When the (010) facet of CoNiGe2 (cobalt nickel germanide) (space group No. 26) (5.9 Å film) is calculated with DFT-PBEsol (remark: doubtful: it includes the strain energy of another functional's geometry), the surface energy is 2.02 J/m2.
When In2PSb(11-20) surface (space group No. 156) (6.6 Å film) is calculated with PET-OMat-S (machine-learned potential), the surface energy is 0.35 J/m2.
When Hg2SeTe(11-20) surface (space group No. 156) (6.6 Å film) is calculated with DFT (LDA), the surface energy is 0.24 J/m2.
We ran PET-OMat-S (machine-learned potential) on the (100) facet of HfNi2Si2 (hafnium nickel silicide) (space group No. 139) (7.4 Å film) and found that its surface energy is 2.10 J/m2.
We ran DFT (LDA) on the (110) facet of ZrAlC2 (zirconium aluminum carbide) (space group No. 123) (9.1 Å film) and found that its surface energy is 1.38 J/m2.
Experimentally, Mo (bcc, Im-3m) has a mean surface energy of 2.2 J/m². When the (110) surface of Mo (space group Im-3m) (6.6 Å film) is calculated with MACE-MPA-0 (machine-learned potential), the surface energy is 2.83 J/m2.
When the (010) facet of Ba-Ca compound BaCa5 (space group No. 12) (12.0 Å film) is calculated with PBE+D4 (remark: doubtful: it includes the strain energy of another functional's geometry), the surface energy is 0.58 J/m2.
When the (10-10) surface of VMoC2 (space group R-3m) (3.5 Å film) is calculated with vdW-DF-cx (remark: doubtful: it includes the strain energy of another functional's geometry), the surface energy is 2.95 J/m2.